Computed values

mBEEF gives cubic SrBa2SeO6(1 1 0) (space group Fm-3m) (11.8 Å thick film) (remark: doubtful: it includes the strain energy of another functional's geometry) a surface formation energy of 1.1 J/m2.

AM05 predicts that trigonal Pt2LaSrAs2(11-20) (space group P-3m1) (4.3 Å thick film) (remark: doubtful: it includes the strain energy of another functional's geometry) has a surface formation energy of 1.0 J/m2.